DFT results

A neutral Cu vacancy (site 2 of 2) in YCu6Ga6 in C2/m (26-atom cell, from the pure elements) was studied in r2SCAN, where its E_f equals 0.87 eV. A neutral V vacancy (site 4 of 4) in V15Ru in Pm-3m (32-atom cell, Ru-rich) was studied in LDA (remark: doubtful: it includes the strain energy of another functional's geometry), where its E_f equals 3.16 eV. Within r2SCAN, a neutral In antisite on the P site (site 1 of 2) in trigonal In3PSb2 in No. 156 (36-atom cell, μ_i = μ_i(pure element)) (remark: doubtful) is found to have an E_f of 1.61 eV. A neutral missing Te atom (site 1 of 3) in rhombohedral Cd7S3SeTe3 in No. 160 (42-atom cell, μ_i = μ_i(pure element)) was studied in HSE06 (remark: doubtful: it includes the strain energy of another functional's geometry), where its E_f equals 2.38 eV. A neutral missing F atom in trigonal NiRhF6 in No. 149 (24-atom cell, μ_i = μ_i(pure element)) was studied in r²SCAN+rVV10 (remark: doubtful: it includes the strain energy of another functional's geometry), where its E_f equals 3.45 eV. Within PET-OMat-S (machine-learned potential), a neutral interstitial C atom in tetragonal TaFePt14 in No. 123 (32-atom cell, μ_i = μ_i(pure element)) is found to have an E_f of 1.62 eV. Within HSE06, a neutral missing Al atom (site 2 of 6) in orthorhombic Ti3TaPt2Al6 in No. 44 (24-atom cell, μ_i = μ_i(pure element)) (remark: doubtful: it includes the strain energy of another functional's geometry) is found to have an E_f of 2.45 eV. Within MACE-MPA-0 (machine-learned potential), a neutral missing Mn atom in tetragonal MoMnCo2 in No. 123 (32-atom cell, μ_i = μ_i(pure element)) is found to have an E_f of 2.17 eV. Within LDA, a neutral Ir-on-Ga antisite (site 1 of 2) in MgScIr4Ga2 in P4/mmm (32-atom cell, from the pure elements) (remark: doubtful: it includes the strain energy of another functional's geometry) is found to have an E_f of 3.00 eV. A neutral missing Ir atom in tetragonal IrRh2Ni5 in No. 139 (32-atom cell, μ_i = μ_i(pure element)) was studied in SevenNet-l3i5 (machine-learned potential), where its E_f equals 1.01 eV. A neutral missing Ti atom (site 2 of 2) in orthorhombic HfTi2SiO8 in No. 44 (48-atom cell, μ_i = μ_i(pure element)) was studied in SCAN+rVV10 (remark: doubtful: it includes the strain energy of another functional's geometry), where its E_f equals 15.05 eV. Within optPBE-vdW, a neutral Sn antisite on the Se site in rhombohedral AgSn2TeSe3 in No. 166 (28-atom cell, μ_i = μ_i(pure element)) (remark: doubtful: it includes the strain energy of another functional's geometry) is found to have an E_f of 1.02 eV. Within PET-OMat-S (machine-learned potential), a neutral missing Co atom in tetragonal Fe5CoPt2 in No. 139 (32-atom cell, μ_i = μ_i(pure element)) is found to have an E_f of 1.50 eV. A neutral Ge vacancy (site 2 of 5) in Sn3Ge5Se5Te3 in Pm (32-atom cell, from the pure elements) was studied in HSE06 (remark: doubtful: it includes the strain energy of another functional's geometry), where its E_f equals 1.36 eV. A neutral missing Pd atom (site 2 of 5) in tetragonal HfPd14Ag in No. 123 (32-atom cell, μ_i = μ_i(pure element)) was studied in AM05 (remark: doubtful: it includes the strain energy of another functional's geometry), where its E_f equals 1.48 eV. Within PBEsol, a neutral missing C atom (next to 6 Ti) in rhombohedral Ti3MoC4 in No. 166 (32-atom cell, μ_i = μ_i(pure element)) is found to have an E_f of 0.93 eV.